Simulation summary

With harmonic transition-state theory on RPBE//rev-vdW-DF2, we obtain for the dissociation of cyclo[CH$_{2}$CH$_{2}$CH$_{2}$CH$_{2}$CH$_{2}$]* into cyclo[CH$_{2}$CH$_{2}$CH$_{2}$CH$_{2}$CH]* and H* on the Si-terminated (112) surface of tetragonal MoSi$_{2}$ (remark: the reactant is unbound in this method, so this means little) a log10 of the forward rate coefficient in s⁻¹ at 200 °C of -2.2, a log10 of the forward rate coefficient in s⁻¹ at 300 °C of 0.3 and a log10 of the forward rate coefficient in s⁻¹ at 400 °C of 2.0.